formula & symmetry & theory & site-averaged Ni spin moment (incl. induced contributions) [Bohr magnetons] \\
\hline
NiAlIO$_6$ & P4$_2$nm & r2SCAN meta-GGA & 2 \\